Calculated properties

[a mean-field microkinetic model on r²SCAN+rVV10//rev-vdW-DF2 (worse than guessing on published processes)] thermal ALD of TiSi2 on Si-terminated C54-TiSi2(111) from TiCpCl3, then Si3H8, doses: 10 Pa for 2 s then 100 Pa for 10 s, with 5 s purges (remark: this model missed its lab check; the model has no sink for the precursor's carbon, so any that stays limits growth; saturation is unsure, as dense layers rebuild the surface; no growth of TiSi2, with solid SiC favoured; that may be false, as this functional puts deposition too far uphill; not yet steady): net Si atom uptake per ALD cycle at 400 °C = 0.0079 atoms/nm², net Ti atom uptake per ALD cycle at 400 °C = 0.00 atoms/nm²
[a mean-field microkinetic model on optB88-vdW//rev-vdW-DF2 (worse than guessing on published processes)] WCl₆/SiH₂Cl₂ thermal ALD of WSi₂ (WCl₆ dosed first) on Si-terminated t-WSi₂(112) (t = tetragonal), doses: 10 Pa for 2 s then 100 Pa for 10 s, with 5 s purges (remark: this model missed its lab check; some by-products' volatility is assumed; saturation is unsure, as dense layers rebuild the surface; no growth of WSi2; that may be false, as this functional puts deposition too far uphill): net Si atom uptake per ALD cycle at 200 °C = 0.00 atoms/nm², net W atom uptake per ALD cycle at 200 °C = 0.00 atoms/nm², net Si atom uptake per ALD cycle at 300 °C = -0.0056 atoms/nm², net W atom uptake per ALD cycle at 300 °C = 0.00 atoms/nm²